{"compound": "IrCl(CO)3* + O* → IrCl(CO)2* + CO2* on Ir(111) predosed to 7.8 O per nm²", "system": "cell cross-section 1.03 nm^2", "method": "harmonic transition-state theory on rev-vdW-DF2", "remark": "this method missed its lab check on clean surfaces' barriers; the barrier may be too high, as the path starts above the reactants' lowest state; the layer rearranges into a higher form than its reference, and a lower one may exist; the barrier may be too low, as DFT didn't follow the whole path; a lower path may have been missed; DFT didn't follow the whole path; may be too fast, as any rise to the separated fragments isn't counted", "lg(k_f/s⁻¹) at 200 °C, site-normalised, unit coverages": 1.0, "lg(k_f/s⁻¹) at 300 °C, site-normalised, unit coverages": 3.2, "lg(k_f/s⁻¹) at 400 °C, site-normalised, unit coverages": 4.7}
{"compound": "decomposition of adsorbed RhCl(PF3) to adsorbed RhCl and adsorbed PF3 on the Rh(100) surface", "method": "harmonic transition-state theory on rev-vdW-DF2", "remark": "this method missed its lab check on barriers; an earlier saddle may be higher", "log10(k_1/s⁻¹), forward step, T = 200 °C": 11.2, "log10(k_1/s⁻¹), forward step, T = 300 °C": 11.4, "log10(k_1/s⁻¹), forward step, T = 400 °C": 11.5, "log10 of the reverse rate coefficient in s⁻¹ per surface site at 300 °C, for unit coverages of the reacting species": 10.1}
{"compound": "bond-breaking step CH3OH* → CH2OH* + H* on chlorine-precovered molybdenum (321), 7.2 Cl nm⁻²", "system": "cell cross-section 1.11 nm^2", "method": "harmonic transition-state theory on optB88-vdW//rev-vdW-DF2", "remark": "the same calculation in rev-vdW-DF2 missed its lab check on clean surfaces' barriers", "log10(k_1/s⁻¹), forward step, T = 200 °C": -1.1, "log10(k_1/s⁻¹), forward step, T = 300 °C": 1.4, "log10(k_1/s⁻¹), forward step, T = 400 °C": 3.1, "log10 of the reverse rate coefficient in s⁻¹ per surface site at 300 °C, for unit coverages of the reacting species": 2.9, "log10 of the reactive sticking probability at 300 °C, assuming no blocking by the layer": -7.2}
{"compound": "*CH2CN → *CHCN + *H on the Al/Ru-terminated RuAl(110) facet", "method": "harmonic transition-state theory on rev-vdW-DF2", "remark": "this method missed its lab check on barriers", "log10(k_1/s⁻¹), forward step, T = 200 °C": 5.5, "log10(k_1/s⁻¹), forward step, T = 300 °C": 6.9, "log10(k_1/s⁻¹), forward step, T = 400 °C": 7.8, "log10 of the reverse rate coefficient in s⁻¹ per surface site at 300 °C, for unit coverages of the reacting species": 7.3}
{"compound": "the reaction (CH3)2NNH2* → CH3N(CH2)NH2* + H* on Ru(0001) precovered with 9.8 NH per nm²", "system": "1.02 nm² cell", "method": "harmonic transition-state theory on RPBE//rev-vdW-DF2", "remark": "the layer rearranges into a higher form than its reference, and a lower one may exist; may be too fast, as any rise to the separated fragments isn't counted", "log10(k_1/s⁻¹), forward step, T = 200 °C": -8.1, "log10(k_1/s⁻¹), forward step, T = 300 °C": -4.7, "log10(k_1/s⁻¹), forward step, T = 400 °C": -2.4, "log10 of the reactive sticking probability at 300 °C, assuming no blocking by the layer": -21.8}
{"compound": "the reaction Al(C2H5)3* + CuCl* → Al(C2H5)3Cl* + Cu* on Al/Cu-terminated θ-CuAl2(101)", "method": "harmonic transition-state theory on r2SCAN+rVV10//rev-vdW-DF2", "remark": "the same calculation in rev-vdW-DF2 missed its lab check on barriers; the path's real top is probably higher; only an estimate, as no saddle converged", "lg(k_f/s⁻¹) at 200 °C, site-normalised, unit coverages": -0.6, "lg(k_f/s⁻¹) at 300 °C, site-normalised, unit coverages": 1.6, "lg(k_f/s⁻¹) at 400 °C, site-normalised, unit coverages": 3.2, "log10 of the reverse rate coefficient in s⁻¹ per surface site at 300 °C, for unit coverages of the reacting species": 4.6}
{"compound": "reaction MoH2(Cp)* → MoH(Cp)* + H* on Si-terminated Mo5Si3(110)", "method": "harmonic transition-state theory on RPBE//rev-vdW-DF2", "log10(k_1/s⁻¹), forward step, T = 200 °C": 13.0, "log10(k_1/s⁻¹), forward step, T = 300 °C": 13.0, "log10(k_1/s⁻¹), forward step, T = 400 °C": 13.0, "log10 of the reverse rate coefficient in s⁻¹ per surface site at 300 °C, for unit coverages of the reacting species": 10.2}
{"compound": "CH2C(ads) → CHC(ads) + H(ads) on Al-terminated NiAl(100)", "method": "harmonic transition-state theory on RPBE//rev-vdW-DF2", "log10(k_1/s⁻¹), forward step, T = 200 °C": 3.6, "log10(k_1/s⁻¹), forward step, T = 300 °C": 5.3, "log10(k_1/s⁻¹), forward step, T = 400 °C": 6.4, "log10 of the reverse rate coefficient in s⁻¹ per surface site at 300 °C, for unit coverages of the reacting species": 4.5}
{"compound": "the reaction CH3CCH2N(CH3)CH3* → N(CH3)2* + CH3CCH2* on Al-terminated Ni2Al3(10-11)", "method": "harmonic transition-state theory on rev-vdW-DF2", "remark": "this method missed its lab check on barriers", "log10(k_1/s⁻¹), forward step, T = 200 °C": 7.5, "log10(k_1/s⁻¹), forward step, T = 300 °C": 8.8, "log10(k_1/s⁻¹), forward step, T = 400 °C": 9.7, "log10 of the reverse rate coefficient in s⁻¹ per surface site at 300 °C, for unit coverages of the reacting species": 1.7}
{"compound": "the reaction MoO2Cl2* → MoO2Cl* + Cl* on Si-terminated Mo3Si(110) precovered with 14.8 H per nm²", "system": "1.35 nm² cell", "method": "harmonic transition-state theory on RPBE//rev-vdW-DF2", "remark": "the layer rearranges into a higher form than its reference, and a lower one may exist; an adsorbed state may be short-lived; may be too fast, as any rise to the separated fragments isn't counted", "log10(k_1/s⁻¹), forward step, T = 200 °C": 9.7, "log10(k_1/s⁻¹), forward step, T = 300 °C": 10.2, "log10(k_1/s⁻¹), forward step, T = 400 °C": 10.6}
{"compound": "Al(CH3)Cl2* → Al(CH3)Cl* + Cl* on the Al-terminated D0₂₃ ZrAl3(110) surface", "method": "harmonic transition-state theory on r2SCAN+rVV10//rev-vdW-DF2", "remark": "the same calculation in rev-vdW-DF2 missed its lab check on barriers", "log10(k_1/s⁻¹), forward step, T = 200 °C": 11.1, "log10(k_1/s⁻¹), forward step, T = 300 °C": 11.4, "log10(k_1/s⁻¹), forward step, T = 400 °C": 11.6, "log10 of the reverse rate coefficient in s⁻¹ per surface site at 300 °C, for unit coverages of the reacting species": 11.2, "log₁₀ of the surface reaction probability per collision from the gas phase at 300 °C": 0.0}